formula & symmetry & functional & surface energy γ [J m⁻²] \\
\hline
cubic OsSeS(201) surface & P2$_{1}$3, cubic & r²SCAN & 1.59 \\